First-principles data

1. Ge2As2S7 (space group Pc): HSE06 computed E_g (direct) 3.05 eV